First-principles data

compound  space group  case  method  remark  result
Ba2 Bi2 Ga1 In1  #6  -  DFT (PBEsol)  doubtful  hole mass (harmonic mean over directions) 0.349 m_e
As1 Ba1 F1 Hg1 (100)  #129  8.9 Å film  DFT (r2SCAN)  -  electron affinity 2.7 eV
Mo1 Pd3 (100)  #139  7.7 Å film  DFT (r2SCAN)  -  surface energy 2.2 J/m2
Ge2 O1 Sc4  #139  substitutional Sn on the Ge site (Sn_Ge), 1 in 10  DFT (r2SCAN)  -  lattice constant a 4.157 Å; lattice constant c 14.84 Å; mean distance from the doped site to its 9 nearest neighbours 3.028 Å; change in volume per atom 1.245 %
CaAuIn2  Cmcm  Sr substituting for Ca, 1 in 8  DFT (PBEsol)  -  density of states within about 0.4 eV of the Fermi level 0.330 states/eV per atom
I1 Sb1 Zn1  #63  nanosheet, 1 layer  rVV10  -  electron affinity 4.4 eV
Cu4GaGe  C2/m  neutral Ga-on-Cu antisite (next to 7 Cu, 4 Ga and 1 Ge), 24-atom cell, from the pure elements  MACE-MPA-0 (machine-learned potential)  -  formation energy 0.3 eV
O4 Si1 Sr2 (010)  #70  5.1 Å film  HISS  -  theoretical smallest direct gap 4.840 eV
Hf2 Se7 Te3 Zr3  #1  substitutional Sb on the Se site (Sb_Se) (site 4 of 7), 1 in 14  DFT (r2SCAN)  doubtful: it includes the strain energy of another functional's geometry  substitution energy 2.6 eV
Cu2 Mg1 Mn1 S4 (100)  #121  13.3 Å film  DFT (r2SCAN)  -  mean distance to the nearest neighbour 2.251 Å; distance between the film's outermost nuclei 13.72 Å; shortest distance between two atoms 2.108 Å
Cd1 Pb4 S3 Te2  #12  -  hybrid DFT (HSE06)  -  volume 28 Å³/atom
BaCa2Mg2In2  R-3m  (11-20) surface, 12.7 Å film  hybrid DFT (HSE06)  -  theoretical band gap 0.0 eV
O4 Si1 W1  #109  -  DFT (PBEsol)  doubtful: the cell and its end members may not have kept one structure  energy of mixing from SiO2 and WO2 in the P42/mnm structure 196.7 meV/atom
MgHgS2  Pmc21  (110) surface, 10.6 Å film  HSEsol  -  theoretical smallest direct gap 2.544 eV
Zr2Nb2CN  P4mm  neutral Zr vacancy (next to 1 N), 24-atom cell, from the pure elements  r2SCAN+SOC  -  formation energy 2.9 eV
Br1 H1 I1 Y1  -  neutral missing H atom (V_H) in a sheet, 36-atom cell  vdW-DF2  doubtful: differences from other cells or methods may come from unequal k-meshes, smearings or other settings  largest spin moment on one atom 0.172 μB
Co3 Ga1 Sc2 (101̄0)  #194  12.9 Å film  DFT (PBEsol)  -  surface energy 2.3 J/m2
Fe3As  P63/mmc  (0001) surface, 10.5 Å film  DFT (r2SCAN)  -  work function 4.4 eV
O1 Ti5  #15  -  hybrid DFT (HSE06)  -  density of states within about 0.4 eV of the Fermi level 0.483 states/eV per atom
Co1 Ga1 Sc2  #123  -  DFT (PBEsol)  -  density of states within about 0.4 eV of the Fermi level 0.550 states/eV per atom; spin polarisation near the Fermi level 7.94 %; largest spin moment on one atom 0.719 μB
SiGeS4  P21  -  HSE06+D3(BJ)  -  theoretical band gap 3.7 eV
Au6 Ga4 Sr1  #187  substitutional Cd on the Ga site (Cd_Ga) (9-fold site), 1 in 12  hybrid DFT (HSE06)  -  density of states within about 0.4 eV of the Fermi level 0.293 states/eV per atom
Mg4NiO5  C2/m  (100) surface, 8.6 Å film  DFT (PBEsol)  -  work function 4.2 eV
Co1 Mo1 Ru2 (112̄0)  #187  4.0 Å film  hybrid DFT (HSE06)  -  work function 4.1 eV